NaFeF3 (sodium iron trifluoride) (space group Pnma) / r2SCAN+U / G-modulus 25 GPa / Young's modulus of elasticity 68 GPa